According to r2SCAN+U, ZrTi<sub>2</sub>O<sub>6</sub> (zirconium titanium oxide) (space group Pnma, #62) has a ρ<sub>calc</sub> of 4.92 g/cm³. As measured, ZrTi2O6 (srilankite, Pbcn) has a density of 4.77 g/cm³.

According to r2SCAN, CaMnZnP<sub>2</sub> (calcium manganese zinc phosphide) (space group P2/m, #10) has a ρ<sub>calc</sub> of 3.85 g/cm³, a formation energy ΔE<sub>cp</sub> relative to the most competing phases of -5 meV per atom and a cohesive energy of 3.63 eV per atom.

According to r2SCAN, Nb5Fe3 (space group Im-3m) has a ρ<sub>calc</sub> of 8.43 g/cm³, a formation energy ΔE<sub>cp</sub> relative to the most competing phases of 106 meV per atom, a cohesive energy of 5.69 eV per atom and an electronic DOS g(E<sub>F</sub>) of 0.77 per eV per atom.

At the r2SCAN level, ThAgSbO (space group P4/nmm, #129) shows a ρ<sub>calc</sub> of 9.65 g/cm³, a formation energy ΔE<sub>cp</sub> relative to the most competing phases of 24 meV per atom and a cohesive energy of 5.45 eV per atom.

At the r2SCAN+rVV10 level, Ba3BiN (space group P63/mmc) shows a ρ<sub>calc</sub> of 6.28 g/cm³, a formation energy ΔE<sub>cp</sub> relative to the most competing phases of -144 meV per atom and a cohesive energy of 3.88 eV per atom.

At the r2SCAN level, Y3N (space group P63/mmc) shows a ρ<sub>calc</sub> of 4.88 g/cm³, a cohesive energy of 5.19 eV per atom and an electronic DOS g(E<sub>F</sub>) of 0.541 per eV per atom.

According to r2SCAN, CrRu3Al2 (space group P-3m1) has a ρ<sub>calc</sub> of 8.56 g/cm³, a formation energy ΔE<sub>cp</sub> relative to the most competing phases of 34 meV per atom, a cohesive energy of 5.39 eV per atom and an electronic DOS g(E<sub>F</sub>) of 1.12 per eV per atom.

According to r2SCAN, AuAl<sub>5</sub>Si<sub>4</sub> (gold aluminum silicide) (space group Pm, #6) has a ρ<sub>calc</sub> of 3.85 g/cm³, a formation energy ΔE<sub>cp</sub> relative to the most competing phases of 185 meV per atom, a cohesive energy of 3.96 eV per atom and an electronic DOS g(E<sub>F</sub>) of 0.21 per eV per atom.

At the r2SCAN level, Cs<sub>3</sub>Mn<sub>2</sub>Se<sub>4</sub> (cesium manganese selenide) (space group C2/c, #15) shows a ρ<sub>calc</sub> of 4.27 g/cm³, a formation energy ΔE<sub>cp</sub> relative to the most competing phases of 49 meV per atom, a cohesive energy of 3.26 eV per atom and an electronic DOS g(E<sub>F</sub>) of 0.49 per eV per atom.

According to r2SCAN, KSrNi2Ti8N12 (space group C2/m) has a ρ<sub>calc</sub> of 4.96 g/cm³, a formation energy ΔE<sub>cp</sub> relative to the most competing phases of 112 meV per atom, a cohesive energy of 5.80 eV per atom and an electronic DOS g(E<sub>F</sub>) of 0.19 per eV per atom.

At the r2SCAN+rVV10 level, YMg<sub>3</sub>AsP<sub>2</sub> (space group P2<sub>1</sub>/m, #11) shows a ρ<sub>calc</sub> of 3.36 g/cm³, a formation energy ΔE<sub>cp</sub> relative to the most competing phases of 57 meV per atom and a cohesive energy of 3.90 eV per atom.

At the r2SCAN level, MnGaAl<sub>2</sub>As<sub>4</sub> (manganese gallium aluminum arsenide) (space group I-42m, #121) shows a ρ<sub>calc</sub> of 4.30 g/cm³, a formation energy ΔE<sub>cp</sub> relative to the most competing phases of 115 meV per atom, a cohesive energy of 3.51 eV per atom and an electronic DOS g(E<sub>F</sub>) of 0.26 per eV per atom.